Computed values

formula & symmetry & functional & remark & net magnetization [Bohr magnetons per atom] \\
\hline
Hf2Pb & I4/mmm & DFT-PBEsol & - & 0.00 \\
NaInTe2 & I4/mcm & r²SCAN+rVV10 & - & 0.00 \\
Hf13Pd13Be4Sn12 & R3 & DFT-r2SCAN & - & 0.00 \\
Al2SeS2 & I41md & HSE06+D3 & - & 0.00 \\
Ca2YPbH4 & P4/mmm & DFT-r2SCAN & - & 0.00 \\
BaGeH & Cmcm & DFT-r2SCAN & - & 0.00 \\
La2Lu4Pd2Ag3 & I4/mmm & DFT-r2SCAN & the magnetic order is undecided & 0.00 \\
Y3Ru2Ge3 & Cmcm & r²SCAN+rVV10 & - & 0.00 \\
Y3C4Cl2 & C2/m & r²SCAN+rVV10 & - & 0.00 \\
Zr4C2S3 & R3m & DFT-r2SCAN & - & 0.00 \\
Sn2TeCl2 & P-3m1 & r²SCAN+rVV10 & - & 0.00 \\
Ir2BeSi & Fm-3m & DFT-r2SCAN & - & 0.00 \\
Na2SrZnBi2 & R-3m & DFT-HSE06 & - & 0.00 \\
MoTcRh2 & P4/mmm & DFT-r2SCAN & - & 0.12 \\
BiScBr6 & R3 & r²SCAN+rVV10 & - & 0.00 \\
KLiTe & P63/mmc & r²SCAN+rVV10 & - & 0.00 \\